Calculations on Al₃GaZn₂O₈ in #166 with DFT-HSE06 yield a calculated band gap of 5.5 eV.